Computed values

DFT-LDA predicts that HfP2ScTi2 [I4mm, no. 107] has a D(E) averaged from about 0.2 eV below to about 0.2 eV above E_F of 0.739 states/eV per atom.

PET-MAD-S 1.6 (machine-learned potential) gives PbHg2MgTe3S [P1] an E_f of -0.47 eV/atom.